Computed values

1. Sn_Ga with added H near the a-HfO2/a-InGa3Zn2O8 interface, depth in a-InGa3Zn2O8 = 1.4 Å, relative to interface 1: r2SCAN (remark: one site in one model; one charge is only metastable; the passivant doesn't stay bonded at the defect; includes a wider rearrangement of the stack; the same calculation in HSE06 missed its lab check) defect level (+2/0) above EV of a-InGa3Zn2O8 2.96 eV
2. an O vacancy near the interface of amorphous Al2O3 on amorphous InGa3Zn2O8, 4.9 Å into the amorphous InGa3Zn2O8 from interface 1: HISS (remark: one site in one model; the glass itself may hold the carrier; a lower structure may be missing; the same calculation in HSE06 missed its lab check) defect level (+2/0) above EV of a-InGa3Zn2O8 3.31 eV